{"formula": "amorphous Si30B8O72 (borosilicate glass, 4 B : 15 Si)", "case": "reaction B-O + H2 → B-H + H-O of one molecule with one B-O bond, at one 1.37 Å bond picked for a low transition state, with the attacked B bonded to 3 O, and the leaving O to 1 B and 1 Si at an angle of 124° to the bond, before the molecule comes", "xc": "r²SCAN+rVV10", "remark": "the glass is a bond-switching model", "net Bader charge of the boron atom under attack [e]": 2.43, "Bader charge of the leaving oxygen [e]": -1.62}
{"formula": "sp²-bonded amorphous BN", "case": "reaction B-N + HCl → B-Cl + H-N of one molecule with one B-N bond, final state of the reaction at one typical site: 1.46 Å bond, attacked B with 3 N neighbors, leaving N with 3 B neighbors, angles to the bond 121° and 129°", "xc": "r²SCAN+rVV10", "remark": "the glass is a bond-switching model; the molecule splits at another bond first", "net Bader charge of the boron atom under attack [e]": 2.22, "Bader charge of the leaving nitrogen [e]": -1.91, "QTAIM charge of the molecule's Cl atom [e]": -0.73, "QTAIM charge of the transferred H atom [e]": 0.40}